GeSi2N4 (space group R3m), point defect Al_Ge (4-fold site), 1 in 4
functional: LAK
remark: doubtful: it includes the strain energy of another functional's geometry
ΔE_sub: -0.67 eV

Fe3Co2Al (space group P4/mmm), (110) surface, 3.9 Å film
functional: r2SCAN
net magnetization: 1.94 μB/atom

Zn2SSe (space group R3m), (11-20) surface plane, 3.9 Å film
functional: HSE06@PBE
theoretical minimum direct band gap: 3.713 eV

LaRuSi3 (space group I4mm), (100) surface plane, 8.5 Å film
functional: rev-vdW-DF2
remark: doubtful: it includes the strain energy of another functional's geometry
specific surface energy: 1.49 J/m2

ZrO2 (space group Pca21), (100) surface plane, 5.3 Å film
functional: HSE06@PBE
remark: doubtful: the cells may differ in a second way, such as a distortion that only some of them made, so their differences needn't come from the stated change
electron affinity (EA): 2.89 eV
experimental value: ZrO2 (phase not stated): electron affinity 2.07 eV

Cs4ZnHgCl8 (space group Pm)
functional: PBEsol
E_form: -1.63 eV per atom

InGaSeTe (space group P-6m2), Ge substituting for Ga, under -0.5% of biaxial strain in the (0001) plane (on the ordered crystal's own axes), 1 in 8
functional: PBEsol+D3
remark: doubtful: it includes the strain energy of another functional's geometry
ΔE_sub: 1.26 eV

MgCrO4 (space group Cmcm)
functional: HSEsol
theoretical electronic band gap: 3.66 eV